Task: estimate the GGA-PBEsol result for the As₂CoLaNi (100) surface [I4̄m2] (8.1 Å thick).
Answer: work function Φ 3.98 eV